Calculated properties

Formula & Space group & Case & Functional & Remark & Result \\
\hline
LiSbTe2 & R-3m & - & r2SCAN+rVV10 & - & atomic volume 28.1 Å^3/atom \\
Mg$_{3}$Pd$_{3}$Au$_{2}$ & Pbam & - & r2SCAN & - & enthalpy of formation -0.62 eV per atom \\
Pd$_{5}$Si & C2/m & - & r2SCAN & - & bulk modulus 176 GPa \\
Pb$_{3}$TeO$_{6}$ & C2/m & - & HSE06 & - & computed E$_{gap}$ 2.98 eV \\
Zr$_{6}$P$_{2}$N & C2/m & - & r2SCAN & - & enthalpy of formation -1.25 eV per atom \\
GdCu$_{3}$Al$_{2}$ & Cmmm & element: Cu, temperature: 900, vacancies: 2 & PET-OMat, by classical dynamics & an upper limit & log10 Cu self-diffusivity (or upper limit) in MD simulations with a universal machine-learned force field at T = 900 K and 2% Cu-site vacancy concentration -8.64 cm²/s \\
AgAu5Ge & P4/mmm & - & r2SCAN & - & computed E$_{gap}$ 0.00 eV \\
Mg$_{2}$TeO$_{5}$ & Cmcm & - & HSE06 & - & computed E$_{gap}$ 4.20 eV \\
MgBeTe$_{2}$ & I-42d & - & r2SCAN & - & clamped-ion permittivity ε$_{∞}$ computed with the r2SCAN functional 6.04 \\
CuPtSbS2 & P3m1 & - & HSE06+D3 & - & magnetic moment per atom 0.00 μB per atom \\
SrPb$_{3}$S$_{4}$ & R-3m & - & r2SCAN+rVV10 & - & shallow-donor binding energy in the hydrogenic effective-mass approximation 1.2 meV; hydrogenic donor radius 98.5 Å; static relative permittivity ε$_{r}$ screening a point charge 61.7 \\
BaZn$_{2}$O$_{3}$ & Immm & interstitial sodium atom & the study of a defect (r2SCAN, against HSE06's band edges) & - & mid-gap defect formation energy in the most favourable chemical-potential limit 2.21 eV; midgap interstitial formation energy E$_{form}$ relative to the elemental phase 1.54 eV \\